First-principles data

Task: estimate the r2SCAN result for Zr2AlO [P63/mmc].
Answer: elastic constant C33 233.7 GPa, elastic constant C44 105.3 GPa, Poisson's ratio (Hill average) 0.256, longitudinal speed of sound in a polycrystal 6.728 km/s, transverse speed of sound in a polycrystal 3.853 km/s and elastic Debye temperature 505.7 K

Q: What does PBEsol give for Hf2SnGeO8 [Cmmm]?
A: The volume is 11.6 Å³/atom.

Q: What does HSE06 give for NpPt [Cmcm] (ε_biax = +2% in the (001) plane)?
A: The volume is 23.9 Å³/atom.

Q: What does PBEsol give for Be2HgZn2Se5 [R3m]?
A: The hole mass (harmonic mean over directions) is 0.345 m_e.

Q: What does r2SCAN+rVV10 give for Ge2AlTaO6 [R-3]?
A: The mean electron effective mass is 1.54 m_e.

Task: estimate the revTPSS result for AgSn [P4mm].
Answer: volume 21.1 Å³/atom

Q: What does HSE06 give for CsCdAlP2 [C2/m]?
A: The calculated band gap is 1.74 eV.

Q: What does PET-MAD-S 1.6 (machine-learned potential) give for Ga3B4N6As [R3m]?
A: The formation energy is -0.44 eV/atom.

Task: estimate the PBEsol result for LaHg2Zn [Fm-3m].
Answer: lowest optical phonon at the zone centre (negative if imaginary) 71.59 cm⁻¹

Q: What does HSE06 give for Sr2GaSiAs [P21/m] (remark: doubtful: it includes the strain energy of another functional's geometry)?
A: The formation energy is -0.69 eV/atom.

Task: estimate the OFR2 result for Ce2CN2O2 [P-3m1] (on the lattice of Sm2CN2O2).
Answer: density of states within about 0.2 eV of the Fermi level 0.712 states/eV per atom, spin polarisation near the Fermi level 98.84 % and largest spin moment on one atom 0.867 μB

Q: What does MS-B86bl give for PdNi12Ag3 [P4/mmm]?
A: The net magnetic moment is 0.50 μB/atom.

Q: What does HSE06 give for Tl5Br4I [C2/m] ((001)-plane biaxial strain: +3%, cell clamped out of plane)?
A: The calculated band gap is 2.99 eV.

Task: estimate the r2SCAN result for TaNbNi2Si2 [Pmn21] (at 8 GPa).
Answer: volume 12.9 Å³/atom

Task: estimate the HSE06 result for PdIr2Si2 [P-3m1].
Answer: calculated band gap 0.00 eV

Task: estimate the HSE06 result for TiZn7 [Fm-3m].
Answer: formation energy -0.06 eV/atom

Q: What does PET-OMat-S (machine-learned potential) give for Eu3TiPt4 [P4/mmm] (remark: without LO-TO splitting)?
A: The highest zone-center phonon frequency is 198 cm-1.

Task: estimate the r2SCAN result for Ga2SnTe [I-42d] (+3% strain along [100], no Poisson relaxation).
Answer: energy relative to the unstrained cell 5.298 meV/atom and uniaxial stress, positive in tension 1.955 GPa

Task: estimate the PBEsol result for HgMgS2 [R3m].
Answer: volume 24.0 Å³/atom

Q: What does rVV10 give for Ba2SrRu3O9 [R-3m] (at 6 gigapascals)?
A: The density of states within about 0.4 eV of the Fermi level is 0.599 states/eV per atom.

Q: What does r2SCAN+D3(BJ) give for C12H4N2O2 [P-1] (remark: doubtful: the gap is so narrow that the bands may be inverted)?
A: The mean electron effective mass is 2.03 m_e.

Q: What does SCAN give for K2CuCl3 [I4/mmm]?
A: The volume is 25.8 Å³/atom.

Q: What does HSE06 give for CaScSeS [R3m] (remark: doubtful: it includes the strain energy of another functional's geometry)?
A: The formation energy is -2.02 eV/atom.

As measured, unstrained FeSi2 (β, Cmce) has a band gap of 0.85 eV (direct, approximate).
Task: estimate the HSE06 result for FeSi2 [Cmce] (ε_biax = -2% in the (010) plane).
Answer: calculated band gap 1.72 eV

Q: What does PBEsol give for Cd3Zn4SSe6 [Cm] (+1.5% uniaxial deformation along [010])?
A: The volume is 24.4 Å³/atom.

Q: What does MACE-MPA-0 (machine-learned potential) give for Ag3In4Sn [P4mm]?
A: The volume is 23.0 Å³/atom.

Q: What does r2SCAN give for MgLa2CrO6 [R-3]?
A: The reflectance at 589 nm is 15.34 %, the refractive index at 589 nm is 2.257, the extinction coefficient at 589 nm is 0.234, the refractive index at 193 nm is 2.347 and the extinction coefficient at 193 nm is 1.228.

Task: estimate the r2SCAN+D3(BJ) result for C6H9TlF3NO [P21/c].
Answer: mean distance from the Tl site to its 4 nearest neighbours 2.146 Å

Task: estimate the LDA result for AuAgSi4P4 [P2/c].
Answer: calculated band gap 0.00 eV

Q: What does r2SCAN give for Hf2ZrTiN4 [C2/m] (ε_biax = +1.5% in the (100) plane)?
A: The lattice constant a is 10.38 Å, the lattice constant b is 3.217 Å, the lattice constant c is 5.574 Å, the density is 10.01 g/cm³, the mean distance to the nearest neighbour is 2.215 Å and the shortest distance from Ti to its first shell of neighbours is 2.246 Å.

Task: estimate the HSE06 result for Ti2TaNbCu2Al10 [I4/mmm].
Answer: formation energy -0.28 eV/atom

Q: What does r2SCAN+rVV10 give for C8H4Cr2S8P2 [Cmce]?
A: The calculated smallest direct gap is 1.421 eV.